bare (0001)-oriented Ru, band of the C-H stretch of CH2 bonded to three Ru (the lower in wavenumber of 2 such; one mode per cell) at the reacting site after the step Me* → CH2* + H* (earlier: Me is adsorbed alone), supercell cross-section 1.0 nm² | DFT (PBEsol) (remark: such values missed their lab check in r2SCAN+rVV10; the product may have lower forms) | harmonic vibrational wavenumber ν̃ 1875 cm^-1
gaseous W(CO)4(NMe3)⁻, doublet, anion of: tetracarbonyl(trimethylamine)tungsten | ωB97X-D3(BJ) | widest C–W–N angle 177 °
amorphous Ga-Zn-O with Ga:Zn = 1:1, O atom (neighbours Ga at 1.88 Å (which has 4 O), Ga at 1.89 Å (4 O), Zn at 1.99 Å (4 O); 2.38 Å from the defect) at an O vacancy holding one H (charge +1; as H on metal; the missing O was bonded to 2 Ga and 2 Zn; nearest metals Ga at 1.8 Å, Ga at 2.1 Å, Zn at 2.4 Å, Zn at 2.4 Å and Zn at 3.5 Å) | HSE06 on r2SCAN geometries (remark: such values missed their lab check; a learned potential made the glass) | NQCC C_Q for ¹⁷O 6.35 MHz | asymmetry parameter of the nuclear quadrupole interaction 0.22
4H-silicon carbide (No. 186), substitutional S impurity at the C site paired with a substitutional vanadium impurity at the Si site, 4H polytype, charge +3, C3v symmetry, atom: the defect's S, with 3 Si and 1 V as neighbours | RPBE at r2SCAN's lattice | Einstein wavenumber ν̃_E in the stiffest direction with the remaining atoms held fixed 394 cm^-1
α-Al2O3 (R-3c), Si on Al's site, net spin 0 μB at charge +1 and 1 μB at charge 0 | r2SCAN meta-GGA (remark: one charge is never the lowest (negative U); from an extrapolated curve; such values missed their lab check) | lattice relaxation energy in charge state 0, starting from the relaxed structure of charge state +1 2.09 eV | Huang–Rhys factor in charge state 0, starting from the geometry of charge state +1 41
surface-hydroxylated bixbyite-structured In$_{2}$O$_{3}$(111) bearing 3.4 bridge-bonded OH per nm², surface In atom (bonded to 5 O, and to F of the adsorbate; 1.7 Å below the adsorbate-free surface's top heavy atom) beside reacted HF (split into F (on In) and H (on O)), surface coverage 0.56 nm⁻² | r2SCAN ΔSCF on r2SCAN+rVV10 geometries (remark: its lab check passed, but had no case like this; other products may be lower) | E$_{B}$(In 3d5/2) − E$_{B}$(substrate In 3d5/2) 0.44 eV | initial-state term of ΔE$_{B}$(In 3d5/2) relative to the substrate line 0.23 eV | In 3d5/2 final-state shift vs. the substrate line 0.21 eV
bare Al(111), reaction F* + BF2* → BF3 (ligand's removal by a reducing agent's fragment; following BF3 → BF2* + F*; the grafted B is bonded to one Al of the surface), 1.10 nm² cell | rev-vdW-DF2//r2SCAN+rVV10 (remark: not checked against measurements) | activation energy E$_{a}$ 0.05 eV | E$_{b}$,rev referenced to the adsorbed products 0.05 eV
stibnite Sb2S3 (Pnma), P on S's site, on the 4c site with 3 Sb neighbours at a mean 2.72 Å | r2SCAN+rVV10 | QTAIM charge of the P atom with the defect in the +5 charge state 0.84 e | QTAIM charge of the P atom with the defect in the -1 charge state -0.80 e
rutile TiO2 (P42/mnm), Pt on Ti's site, charge -2, atom: Ti with 6 O at 1.89 to 2.00 Å, 3.6 Å from the defect | r2SCAN meta-GGA (remark: the ground state's spin is unsure) | net Bader charge on Ti in the ground state 2.27 e | change in Ti Bader charge relative to the perfect crystal -0.07 e
Ti$_{48}$Al$_{12}$C$_{40}$ (amorphous), quenched from the melt | DFT (PBEsol) (remark: some light atoms bonded to each other; a learned potential made the glass) | minimum Al–Al nearest-neighbour separation 2.50 Å | shortest Al–C nearest-neighbor distance 1.92 Å | shortest Al–Ti nearest-neighbor distance 2.47 Å | minimum C–C nearest-neighbour separation 1.39 Å | shortest C–Ti nearest-neighbor distance 1.95 Å | minimum Ti–Ti nearest-neighbour separation 2.49 Å
dissociation of adsorbed SiBrI into adsorbed SiI and adsorbed Br on the Si-terminated (021) surface of ZrSi$_{2}$ (c < a < b setting) | harmonic transition-state theory on optB88-vdW//rev-vdW-DF2 (remark: the same calculation in rev-vdW-DF2 missed its lab check on barriers) | log10 k$_{f}$(200 °C) in s⁻¹ 10.7 | log10 k$_{f}$(300 °C) in s⁻¹ 11.0 | log10 k$_{f}$(400 °C) in s⁻¹ 11.2 | log₁₀(k_−1/s⁻¹), reverse step, per site with θ = 1 for each reacting adsorbate, T = 300 °C 3.4
gaseous Ru(NMe2), name: (dimethylamido)ruthenium | binary-encounter-Bethe (BEB) theory on Hartree-Fock orbitals with an ωB97M-V threshold (remark: not checked against measurements; its ionization threshold is unsure) | electron-impact ionisation rate coefficient for Maxwellian electrons at kT = 2 eV 1.4e-15 m³/s | electron-impact ionisation rate coefficient for Maxwellian electrons at kT = 3 eV 7.1e-15 m³/s | electron-impact ionisation rate coefficient for Maxwellian electrons at kT = 5 eV 3.2e-14 m³/s
amorphous In-Ga-Zn-O (In:Ga:Zn = 3:1:2), O atom (neighbours Ga at 1.83 Å (which has 4 O), Zn at 1.90 Å (4 O), In at 2.15 Å (5 O); 3.08 Å from the defect) at interstitial H (charge -1; as H on metal; nearest metals Zn at 1.6 Å, Zn at 1.8 Å, Zn at 3.0 Å, Zn at 3.6 Å and Ga at 3.7 Å) | r2SCAN meta-GGA (remark: such values missed their lab check; a learned potential made the glass; usually not the lowest form at this charge; includes a lasting rearrangement of the glass) | NQCC C_Q for ¹⁷O 5.28 MHz | asymmetry parameter of the nuclear quadrupole interaction 0.57
Si–H bond cleavage in SiF$_{3}$-H via acid hydrolysis with H$_{3}$O⁺ in water, 3 additional explicit water molecules, 1 M etchant, associative mechanism | DLPNO-CCSD(T)/CBS//B3LYP-D4 plus ωB97M-V/SMD solvation (remark: this method missed its lab check; the change with temperature is unreliable; probably too high, as the hydronium must stay beside the bond) | log10(k$_{Eyring}$/s⁻¹) per bond at 80 °C with 1 mol/L etchant -6.1 | log10(k$_{Eyring}$/s⁻¹) per bond at 160 °C with 1 mol/L etchant -4.4
wurtzite AlN (P63mc), Hf on Al's site next to Ti on Al's site, charge +1, spin 1/2, about Cs symmetry, nucleus: Al with 4 N at 1.87 to 1.90 Å, 3.17 Å from the atom with the most spin, mean of 2 alike | PBEsol on HSE06 geometries | ²⁷Al quadrupolar coupling constant 1.98 MHz | Voronoi spin population of the atom 0.004 electrons
Si$_{2}$Cl$_{6}$ adsorbed on a silicon-terminated C54 TiSi$_{2}$(111) surface already carrying 1.7 C$_{6}$H$_{6}$ per square nanometer, cell cross-section 1.82 nm^2 | rev-vdW-DF2 (remark: this method missed its lab check on clean surfaces) | adsorbate binding energy (negative = attractive) -0.72 eV
reaction MoH2Cp2* → MoHCp2* + H* on Si-terminated Mo5Si3(110) | rev-vdW-DF2 (remark: this method puts whole depositions too far uphill) | ΔE$_{r}$ (each adsorbed species calculated separately) -0.84 eV
aluminum antimonide (AlSb) (No. 216), antimony recoil atom, 144-atom simulation box at 0 K, one trajectory at recoil energy 14.3 eV, 4 bonded Al neighbours, knock-on along [0.17 -1 0.01] at 48° to the direction towards one of them, Al atom 4.8 Å forward along the recoil axis and 1.8 Å off it | r2SCAN molecular dynamics | PKA displacement at t = 7.57 fs 0.36 Å | PKA displacement at t = 9.98 fs 0.47 Å | PKA displacement at t = 14.92 fs 0.69 Å | PKA displacement at t = 22.73 fs 1.03 Å | PKA displacement at t = 34.12 fs 1.47 Å | PKA displacement at t = 53.52 fs 2.13 Å
amorphous In-Ga-Zn oxide (In:Ga:Zn = 5:1:6), O atom (bonded to 2 In and 1 Zn; to 3 In and 1 Zn without the defect; 2.84 Å from the defect) at an O vacancy (charge +2; the missing O was bonded to 1 In and 2 Zn; nearest metals In at 2.2 Å, Zn at 2.7 Å, Zn at 2.8 Å, Zn at 2.8 Å and Zn at 3.0 Å) | LAK on r2SCAN geometries (remark: such values missed their lab check; a learned potential made the glass; includes a lasting rearrangement of the glass) | NQCC C_Q for ¹⁷O 2.56 MHz
the gas-phase reaction Ru(C2H5)Cp(CO)2 + SiH(OSiH3)3 → RuH(C2H5)(CO)2 + Si(OSiH3)3(cyclo[CHCHCHCHCH]), second reactant: a molecular model of a hydride; surface modeled: silica | ωB97X-V | Ru-H distance (new bond, first product) 1.54 Å | Mayer's bond order for the new ruthenium-hydrogen bond in the first-listed product 0.92 | first product's Hirshfeld charge on ruthenium 0.28 e
gas-phase dissociative electron attachment e⁻ + TiCl3(hfac) → TiCl2(hfac)⁻ + Cl, hfac: hexafluoroacetylacetonato | r2SCAN-D4//ωB97X-D3(BJ) (remark: not checked against measurements) | thermochemical threshold E$_{th}$(0 K) 0.16 eV
HZO (HfZrO$_{4}$) (No. 7), Sc$_{\mathrm{Hf}}$-H$_{\mathrm{i}}$ associate, polar orthorhombic polymorph, (001) planes occupied alternately by hafnium and zirconium, defect with net charge -1, electron spin 1/2 and symmetry close to C1 | r2SCAN on HSE06 geometries (remark: this charge is never the stable one) | total spin population on the H atoms 0.19 electrons | total spin population on the Hf atoms 0.09 electrons | total spin population on the O atoms 0.27 electrons | total spin population on the Sc atoms 0.01 electrons | total spin population on the Zr atoms 0.45 electrons
interfacial diffusion of As along the Ti-terminated Rh(111)–TiN(111) coincidence boundary, 16:13 supercell match, relative rotation 13.9°, with the strain (-0.4% and -0.4%) applied to TiN | r2SCAN meta-GGA (remark: this method missed its lab check; an idealized interface) | energy of substitutional As relative to the lowest-energy As configuration there 0.00 eV | energy of the As_Rh–v_Rh pair above the most favourable As configuration there 1.11 eV
thermal NiCp2/CH$_{3}$CH$_{2}$I/H$_{2}$ ALD of Ni on Ni(111), doses: 10 Pa for 2 s then 100 Pa for 10 s then 100 Pa for 10 s, with 5 s purges | a mean-field microkinetic model on r2SCAN+rVV10//rev-vdW-DF2 (worse than guessing on published processes) (remark: this model missed its lab check; the model has no sink for the precursor's carbon, so any that stays limits growth; the window has gaps) | minimum temperature of the ALD window, scanned from 50 to 400 °C 75 °C
near-interfacial O_i defect in an a-ZrO$_{2}$/a-Al$_{2}$O$_{3}$ stack, 1.2 Å into the amorphous Al2O3 from interface 2, bonded to 1 Al + 1 O + 1 Zr at charge 0, bonded to 2 Al + 1 Zr at charge -2, Fermi level at the VBM of amorphous ZrO2, against O2 molecules | HSE06 hybrid DFT (remark: one site in one model; the defect moves or rebonds away from this site; not converged with the cell's size; its depth differs with its charge; not checked against measurements) | E^f (q = -2) 4.92 eV
GaMe3 adsorbed on InP(100)-(2×2), ending in P dimers with one H each, coverage 0.72 × 10¹⁴ cm⁻², molecular state | RPBE-D3//r2SCAN+rVV10 (remark: not checked against measurements; at best metastable, as a reacted form is lower in r2SCAN+rVV10) | electronic adsorption energy ΔE$_{ads}$, exothermic negative -0.83 eV
monoclinic HfO2 (P21/c), Y on Hf's site next to interstitial Cu, charge +1, spin 1/2, about C1 symmetry, nucleus: Cu with 4 O at 1.90 to 1.92 Å and 2 Hf at 2.55 Å, part of the defect and with the most spin | r2SCAN on HSE06 geometries (remark: not checked against measurements) | e²Qq/h for ⁶³Cu 8.66 MHz
gaseous Mo(SiBrF2)Br3 | ωB97M-V//ωB97X-D3(BJ) (remark: the singlet is spin-contaminated, so the true gap may be twice this) | singlet energy relative to the triplet 37.1 kJ/mol
amorphous In-Ga-Zn-O (In:Ga:Zn = 1:3:6), O atom (bonded to 1 Ga and 3 Zn; 3.20 Å from the defect) at an O vacancy with one H 3.6 Å away (charge -1; as H on metal; the missing O was bonded to 4 Zn; the metals nearest to the vacant site are Zn at 1.6 Å, In at 1.6 Å, Zn at 1.9 Å, Zn at 3.3 Å and Zn at 3.5 Å) | r2SCAN meta-GGA (remark: not checked against measurements; a learned potential made the glass; metals trap two of the electrons, and in HSE06 such forms are almost never as stable as charge +1; without the cell's charged background, about 0.2 eV higher per unit of positive charge; with the core hole its sign may differ) | initial-state O 1s core-level shift (CLS) from the mean O binding energy in the defect-free film -0.45 eV | initial-state O 1s core-level binding energy shift relative to the same atom in the defect-free structure -0.01 eV
the reaction MoO2Br2(g) + 3/2 Si2Cl6(g) + 13/2 H2(g) → MoSi2(s) + SiBr2(g) + 9 HCl(g) + 2 H2O(g) | ωB97M(2) with measured sublimation enthalpies and rev-vdW-DF2's formation energy of the solid (remark: the same calculation in ωB97M-V missed its lab check) | heat of reaction at 298 K (ΔH) 5.01 eV
one Cs atom on defect-free freestanding single-layer 1T-PtS$_{2}$, at the relaxed adatom position | r2SCAN+rVV10 (remark: this method missed its lab check) | vertical distance from the sheet midplane 4.06 Å
an extra W atom in hydrogenated amorphous silicon nitride (SiN:H) with 20% H, charge +3, Fermi level at mid-gap, mean over cells' lowest sites | PBEsol on r2SCAN geometries (remark: not checked against measurements; the glass is a bond-switching model; the glass settled further in some cells) | dissolution energy relative to bulk W 6.47 eV | insertion energy relative to an isolated W atom -2.68 eV